DFT results

Calculations on methanesulfonic acid adsorbed on Cu(111) (clean surface) (lateral cell area: 0.88 nm²) with r2SCAN+rVV10 yield a change in the cell's dipole moment on adsorption (positive if its positive end points outward) of 0.01 e Å, a change in work function on adsorption of 0.00 eV, a zero-point correction to the adsorption energy of -0.02 eV and a harmonic entropy of adsorption (250 °C, 1 bar) of -161 J/(mol K).

Calculations on W(CO)6 adsorbed on a-Si₃N₄ slab terminated by NH₂ (4.3 nm⁻²) and NH (4.3 nm⁻²) (lateral cell area: 1.16 nm²) with r2SCAN+rVV10 (remark: one patch of a glass that a learned potential made; the slab has a lower form) yield a change in the cell's dipole moment on adsorption (positive if its positive end points outward) of -0.20 e Å, a zero-point correction to the adsorption energy of 0.01 eV and a harmonic entropy of adsorption (250 °C, 1 bar) of -172 J/(mol K).